Formula  Symmetry  System  Method  Remark  Result
intermetallic La2FeIn8  P4/mmm  -  r2SCAN meta-GGA  not the ground state  density of states within about 0.4 eV of the Fermi energy 0.492 states/eV per atom; spin polarization near EF -12.95 %; maximum local spin moment 2.631 μB
A15 IrMo3  -  Mg(Ir) center, 1 in 8  r2SCAN meta-GGA  -  density of states within about 0.4 eV of the Fermi energy 0.975 states/eV per atom
intermetallic ZrIrAl2  Cmcm  -  DFT (PBEsol)  -  density of states within about 0.4 eV of the Fermi energy 0.532 states/eV per atom
BaCoGa4  Pmma  -  DFT (PBEsol)  -  density of states within about 0.4 eV of the Fermi energy 0.463 states/eV per atom
orthorhombic tungsten phosphide  -  In(W) center, 1 in 16  DFT (PBEsol)  -  density of states within about 0.4 eV of the Fermi energy 0.472 states/eV per atom
hafnium zirconium nitride Hf3Zr6N  Cmc2_1  F(N) center, 1 in 4  r2SCAN meta-GGA  -  density of states within about 0.4 eV of the Fermi energy 0.736 states/eV per atom
Pt4Se8Te2Ti  P3m1  V(Te) (q = 0) center (site 1 of 2), 45-atom cell  r2SCAN+D3(BJ)  -  density of states within about 0.4 eV of the Fermi energy 0.305 states/eV per atom; spin polarization near EF 9.11 %; net spin magnetic moment per cell 0.300 μB; maximum local spin moment 0.113 μB
intermetallic LaPt2Zn2  P4/mmm  V(La) (q = 0) center, 30-atom cell  HSE06 hybrid DFT  -  density of states within about 0.4 eV of the Fermi energy 0.363 states/eV per atom
barium scandium oxide Ba3Sc2O7  I4/mmm  Ba(i) (q = 0) center, 24-atom cell  r2SCAN meta-GGA  -  density of states within about 0.4 eV of the Fermi energy 0.794 states/eV per atom
intermetallic Nb3W  R-3m  -  r2SCAN meta-GGA  -  density of states within about 0.4 eV of the Fermi energy 1.093 states/eV per atom
intermetallic La2Au2Ga  P4/mbm  Sr(La) center, 1 in 12  r2SCAN meta-GGA  -  density of states within about 0.4 eV of the Fermi energy 0.663 states/eV per atom
intermetallic Mg2Ga  P6_3/mmc  -  MS0  -  density of states within about 0.4 eV of the Fermi energy 0.398 states/eV per atom
dinickel germanide  P6_3/mmc  Mg(Ge) center, 1 in 12  HSE06 hybrid DFT  doubtful: a missing or small moment may come from starting with too little spin, or none  density of states within about 0.4 eV of the Fermi energy 0.390 states/eV per atom
Ca2PSb2Sc2  I4/mmm  -  r2SCAN meta-GGA  -  density of states within about 0.4 eV of the Fermi energy 0.635 states/eV per atom
2H-niobium disulphide  -  Cl(S) center, 1 in 16  GFN1-xTB (tight binding)  doubtful: it relaxed to a cell whose proportions differ from the given one's by over 8%  density of states within about 0.4 eV of the Fermi energy 0.919 states/eV per atom
intermetallic Ta3Pd  Pm-3n  Au(Pd) center, 1 in 8  r2SCAN+D3(BJ)-ATM  -  density of states within about 0.4 eV of the Fermi energy 0.973 states/eV per atom
titanium bismuth arsenide Ti6Bi2As  P31m  -  WC  -  density of states within about 0.4 eV of the Fermi energy 0.986 states/eV per atom
titanium aluminum nitride Ti2AlN  P6_3/mmc  Ag(Al) center, 12.5% Ag  DFT-LDA  -  density of states within about 0.4 eV of the Fermi energy 0.478 states/eV per atom
Sr2InAs2  Cc  neutral H interstitial, 30-atom cell  TASK  -  density of states within about 0.4 eV of the Fermi energy 0.121 states/eV per atom
ClNb2S6Se5Sn4  P3m1  far pair  MS-B86bl  doubtful: the average over energy may be far from the value at the Fermi level itself, and can even change the other way  density of states within about 0.4 eV of the Fermi energy 0.159 states/eV per atom
intermetallic Sr5Pt2Sn  Fmmm  Ni(Pt) center, 1 in 8  DFT (PBEsol)  -  density of states within about 0.4 eV of the Fermi energy 0.552 states/eV per atom
In4HgTe3  P2/c  -  r2SCAN meta-GGA  -  density of states within about 0.4 eV of the Fermi energy 0.329 states/eV per atom
Ba3YFe2O9  P-3m1  neutral Ba vacancy (site 2 of 2), 30-atom cell  vdW-DF-cx  -  density of states within about 0.4 eV of the Fermi energy 0.285 states/eV per atom; spin polarization near EF -41.69 %; net spin magnetic moment per cell 12.03 μB; maximum local spin moment 2.238 μB
CoGe2Ni7Si2  Pm  -  r2SCAN meta-GGA  -  density of states within about 0.4 eV of the Fermi energy 0.437 states/eV per atom
Zn3Ga3Al  R-3  neutral He interstitial, 28-atom cell  PBEsol+D3(BJ)  -  density of states within about 0.4 eV of the Fermi energy 0.289 states/eV per atom
iron silver copper oxide FeAgCuO4  C2/c  -  r2SCAN meta-GGA  -  density of states within about 0.4 eV of the Fermi energy 0.272 states/eV per atom; spin polarization near EF -58.02 %; maximum local spin moment 2.298 μB
intermetallic Au2Ag5Al  Pbam  -  r2SCAN+D3(BJ)  -  density of states within about 0.4 eV of the Fermi energy 0.268 states/eV per atom
GeRu3Si2Ta3  P-62m  -  AM05  -  density of states within about 0.4 eV of the Fermi energy 0.625 states/eV per atom
intermetallic Y5Ir2  P-1  Pd(Ir) center, 1 in 8  HSE12  -  density of states within about 0.4 eV of the Fermi energy 0.732 states/eV per atom
intermetallic Ti6Rh7Al16  Fm-3m  Ge(Al) center (9-fold site), 1 in 16  DFT (PBEsol)  -  density of states within about 0.4 eV of the Fermi energy 0.506 states/eV per atom
intermetallic V6MoAl  Pm-3  Mo(V) (q = 0) center, 32-atom cell  mBEEF  -  density of states within about 0.4 eV of the Fermi energy 0.995 states/eV per atom
intermetallic WMoAl10  P312  W(Al) (q = 0) center (site 2 of 5), 36-atom cell  HSE06 hybrid DFT  -  density of states within about 0.4 eV of the Fermi energy 0.232 states/eV per atom